DFT results

## Al₂CO [Pmc2₁]
DFT-r2SCAN results
mean atomic volume: 11.1 Å^3/atom

## CsInBr3 [P21/c]
r2SCAN+rVV10 results
mean atomic volume: 40.5 Å^3/atom

## OsP₂O [P2₁/m]
DFT-r2SCAN results
E_form: -0.82 eV per atom

## intermetallic Ta₂ReTc [P4/mmm]
DFT-r2SCAN results
E_form: -0.55 eV per atom

## HgSO4 [Pmn21]
r2SCAN, of the electrons alone results
birefringence: 0.118
refractive index: 1.893
expt.: refractive index = 1.81 (at 589 nm, middle principal value)

## lanthanum magnesium antimonide (La₃MgSb₂) [P-4m2]
DFT-r2SCAN results
mean atomic volume: 31.9 Å^3/atom

## wurtzite-stannite Cu₂CdGeS₄ [Pmn2₁]
the Wannier-Mott model (on r2SCAN's masses and permittivity) results
exciton radius in the hydrogenic Wannier-Mott model: 37.5 Å
Wannier–Mott exciton Rydberg energy Ry*: 0.024 eV

## NO3Br [P21/m]
the Bethe-Salpeter equation for an X-ray absorption spectrum (on r2SCAN's bands) results
BSE-calculated cross-section σ at the first peak of the nitrogen K-edge NEXAFS spectrum: 7.213 Mb

## Na2CdF4 [I-42d]
HSE06, on the structure from r2SCAN results
HSE06 electronic dielectric constant: 2.17

## HfAs2O7 [R-3]
DFT-r2SCAN results
net magnetization: 0.00 μ_B/atom

## Sn2TeSe [P21/m], gap: G0W0, wavelength: 1064, thickness: 500
an independent-particle absorption spectrum (r2SCAN, shifted to G0W0's gap) results
theoretical optical absorption edge minus bandgap: 0.16 eV
variation of the optical absorption onset with polarisation: 0.27 eV
abs. coeff. (1064 nm): 10.65 per μm
maximum theoretical power conversion efficiency (PCE) of a solar absorber layer 500 nm thick: 10.4 %
refractive index at a wavelength of 1064 nm: 5.93
birefringence Δn at 1064 nm: 0.692

## Bi13O20 [R3]
DFT-r2SCAN results
high-frequency relative permittivity: 6.06

## iridium palladium platinum hydride (Ir₃Pd₃Pt₄H₂) [Pmm2]
DFT-PBEsol results
mean atomic volume: 12.7 Å^3/atom

## Si₁₂O₂₃ [C2]
DFT-r2SCAN results
density: 2.20 g/cc
E_hull (compound itself excluded from the hull): 28 meV atom⁻¹
cohesive energy per atom: 6.42 eV per atom

## rhombohedral CsGeCl₃ [R3m]
G0W0 from r2SCAN results
theoretical Eg,dir − Eg (G0W0, no excitonic effects): 0.00 eV

## Bi2Br3Cl3 [P-3]
an optimally tuned hybrid (PBE-based) results
tuned amount of Fock exchange in the short range: 36.8 %
position variance ⟨r²⟩ − ⟨r⟩² of the tuning Wannier function: 1.76 Å²

## strontium cobalt phosphide (SrCo₂P₂) [I4/mmm]
DFT-PBEsol results
remark: the magnetic order is undecided
net magnetization: 0.14 μ_B/atom

## AgMoO₂(AsO₄) [Pbca]
DFT-r2SCAN results
mean atomic volume: 14.0 Å^3/atom

## K₂TeS₂ [Imm2]
r2SCAN+rVV10 results
density: 3.15 g/cc
E_hull (compound itself excluded from the hull): 30 meV atom⁻¹
cohesive energy per atom: 3.05 eV per atom

## La₂CdS₂Br₄ [C2], temperature: 300
Boltzmann equation in PET-MAD, on a structure that the potential relaxed and DFT didn't results
average phonon thermal conductivity at 300 K from Boltzmann transport with an ML potential: 1.03 W/m-K
largest principal value of the lattice thermal conductivity tensor at 300 K (machine learning interatomic potential, phonon BTE): 1.45 W/m-K
κL along the lowest-κ direction at 300 K (MLIP, BTE): 0.53 W/m-K
lattice thermal conductivity anisotropy ratio κ_max/κ_min at 300 K (BTE, machine-learned potential): 2.72
isotopically pure mean κL at 300 K (MLIP, BTE): 1.04 W/m-K
mean frequency-normalised phonon linewidth at 300 K from MLIP-based Boltzmann transport: 2.8 %

## K₂CdSiTe₄ [C2]
r2SCAN+rVV10 results
E_form: -0.70 eV per atom

## cesium gallium oxide (CsGaO₂) [I-42d], gap: HSE06, wavelength: 589, thickness: 500
r2SCAN with independent particles and HSE06's gap, at long wavelengths results
independent-particle refractive index in the long-wavelength limit: 1.78
IPA birefringence Δn(0) in the static limit: 0.015

## perovskite KMgH₃, carriers: holes
PBEsol, with the gap widened to HSE06's results
electronic part of the relative permittivity after widening the bandgap to that of HSE06: 3.3
ε_static (Eg widened to the HSE06 value): 9.0

## barium silver telluride (BaAg₂Te₂) [Pnma]
DD-RSH-CAM with spin-orbit coupling results
theoretical band-gap energy: 1.58 eV